Simulation summary

Compound; Space group; Theory; Remark; Result
Zr2ZnAl; P4/mmm; MACE-MPA-0 (machine-learned potential); without LO-TO splitting; highest zone-center phonon frequency 268 cm-1
ZrNbCGe; P-3m1, #164; DFT (r2SCAN); -; density of states within about 0.2 eV of the Fermi level 0.369 states/eV per atom
LaPtCuGa; R3m; vdW-DF2; -; calculated band gap 0.0 eV
KBaSF; P4/nmm; r2SCAN+D4; without LO-TO splitting; highest zone-center phonon frequency 304 cm-1